{"compound": "OH-terminated amorphous SiO2 (4.1 OH nm⁻²)", "system": "reaction O-H* + WCl5 → O-WCl4* + HCl at a full inhibitor layer of (dimethylamino)trimethylsilane (bound by SiMe3(NMe2) + H* → SiC3H9* + C2H7N; 2.8 per nm²), less one molecule per cell,, cell footprint 1.45 nm², gas pressure set to 10 Pa", "method": "transition-state theory on rev-vdW-DF2//r2SCAN+rVV10", "remark": "not checked against measurements; from a constrained structure, not a true saddle; one patch of a glass that a learned potential made; the slab has a lower form; with estimated vibrations", "log10(r_net / s⁻¹) per site at 250 °C, competing reactions neglected": -1.6, "log10(r_net / s⁻¹) per site at 400 °C, competing reactions neglected": -1.3, "log10(r_net / s⁻¹) per site at 550 °C, competing reactions neglected": -1.1}